DFT results

K2SnBr6 (space group P4/mnc) by HSE06@PBE → computed band gap 2.64 eV
NaPt2S3 (space group R-3m) by GW (G₀W₀@PBEsol) → computed band gap 1.72 eV
BeCdSeS (space group Pmm2) by HSE06@PBE → computed band gap 2.52 eV
LaCuOS (lanthanum copper oxysulfide) (space group P4/nmm), uniaxial strain ε = +3% along [110] by HSEsol → computed band gap 2.77 eV; vs experiment: unstrained LaCuOS (P4/nmm): band gap = 3.1 eV (298 K)
NaNO2 (space group Imm2), -0.8% uniaxial strain along [010] by GW (G₀W₀@PBE) → computed band gap 6.60 eV; vs experiment: unstrained NaNO2 (Imm2): optical gap = 3.14 eV (293 K)
AgInClBr (space group Amm2), -1.5% uniaxial strain along [100] by HSE06@PBE → computed band gap 1.78 eV
2H-lead iodide, -2.25% (0001) biaxial strain by GW (G₀W₀@LDA) → computed band gap 3.13 eV; vs experiment: unstrained PbI2 (hexagonal, P-3m1): band gap = 2.32 eV (298 K)
S₃SeSnZr (space group P3m1) by r²SCAN+rVV10 → computed band gap 0.72 eV
Cd₂MgTe₄Zn (space group Fmm2) by HSE06@PBE → computed band gap 1.82 eV
CsSrF3 (space group R-3c) by DFT-PBE → computed band gap 6.31 eV
LaTaO₄ (lanthanum tantalate) (space group P4̄m2) by HSE06@PBE → computed band gap 3.91 eV
MoSeTe (space group P6̄m2) by PBE+D3(BJ) → computed band gap 0.59 eV
BrCl₂CsSr (space group P4/mmm) by DFT-PBEsol → computed band gap 4.49 eV
As₂Ga₃P (space group P3m1) by HSE06@PBE → computed band gap 1.45 eV
S₈Sn₃Zr (space group R3̄m) by GLLB-SC → computed band gap 1.67 eV
CaPtO3 (space group Cmcm) by HSE03 → computed band gap 2.86 eV